{"formula": "amorphous In-Ga-Zn-O (In:Ga:Zn = 4:1:1)", "case": "In atom (bonded to 5 O; to 6 O without the defect; 2.27 Å from the defect) at an O vacancy (charge 0; the missing O was bonded to 3 In and 1 Ga; nearest metals Ga at 1.5 Å, In at 1.8 Å, In at 2.3 Å, In at 2.8 Å and In at 3.8 Å)", "xc": "LAK on r²SCAN geometries", "remark": "such values missed their lab check, which had only other elements; a learned potential made the glass", "C_Q(¹¹⁵In) [MHz]": -109}
{"formula": "amorphous oxide of In and Zn in the atomic ratio 1:1", "case": "In atom (bonded to 6 O at 2.11 to 2.30 Å), defect-free, quenched sample 2", "xc": "DFT-r2SCAN", "remark": "such values missed their lab check, which had only other elements; a learned potential made the glass", "C_Q(¹¹⁵In) [MHz]": 173, "asymmetry η_Q of the quadrupole coupling tensor": 0.49}
{"formula": "amorphous oxide of In and Ga in the atomic ratio 2:1", "case": "In atom (bonded to 4 O; 3.56 Å from the defect) at an O vacancy holding one H (charge -1; as H on metal; the missing O was bonded to 3 In and 1 Ga; nearest metals In at 1.7 Å, Ga at 2.2 Å, In at 2.2 Å, Ga at 2.5 Å and Ga at 3.5 Å)", "xc": "HSE06 on r²SCAN geometries", "remark": "such values missed their lab check, which had only other elements; a learned potential made the glass; metals trap two of the electrons, and in HSE06 such forms are almost never as stable as charge +1", "C_Q(¹¹⁵In) [MHz]": 98}
{"formula": "amorphous In-Ga-Zn-O (In:Ga:Zn = 10:1:1)", "case": "In atom (bonded to 6 O; 3.57 Å from the defect) at an O vacancy (charge 0; the missing O was bonded to 2 In and 1 Ga; nearest metals Ga at 1.8 Å, In at 2.1 Å, In at 2.6 Å, In at 3.1 Å and In at 3.2 Å)", "xc": "LAK on r²SCAN geometries", "remark": "such values missed their lab check, which had only other elements; a learned potential made the glass; it may ionize in a larger cell", "C_Q(¹¹⁵In) [MHz]": -202}
{"formula": "amorphous In-Ga-Zn-O (In:Ga:Zn = 2:1:1)", "case": "In atom (bonded to 7 O at 2.14 to 2.61 Å), defect-free, quenched sample 2", "xc": "LAK on r²SCAN geometries", "remark": "such values missed their lab check, which had only other elements; a learned potential made the glass", "C_Q(¹¹⁵In) [MHz]": -120}
{"formula": "amorphous InGaZnO4 of low density (5.53 g/cm³)", "case": "In atom (bonded to 4 O at 2.03 to 2.10 Å), defect-free, quenched sample 6", "xc": "DFT-r2SCAN", "remark": "such values missed their lab check, which had only other elements; a learned potential made the glass; the sign means little, as η is near 1", "C_Q(¹¹⁵In) [MHz]": -127, "asymmetry η_Q of the quadrupole coupling tensor": 0.91}
{"formula": "amorphous In-Ga-Zn-O (In:Ga:Zn = 3:1:2)", "case": "In atom (bonded to 6 O; 3.69 Å from the defect) at interstitial H (charge -1; as H on metal; nearest metals In at 1.7 Å, In at 3.1 Å, In at 3.3 Å, Ga at 3.6 Å and Zn at 3.7 Å)", "xc": "DFT-r2SCAN", "remark": "such values missed their lab check, which had only other elements; a learned potential made the glass; usually not the lowest form at this charge", "C_Q(¹¹⁵In) [MHz]": 224, "asymmetry η_Q of the quadrupole coupling tensor": 0.82}
{"formula": "amorphous In-Ga-Zn-O (In:Ga:Zn = 2:1:3)", "case": "In atom (bonded to 5 O at 2.07 to 2.20 Å) (the lower in coupling of 2 such), defect-free, quenched sample 2", "xc": "r²SCAN with semicore states", "remark": "such values missed their lab check, which had only other elements; a learned potential made the glass", "C_Q(¹¹⁵In) [MHz]": -86}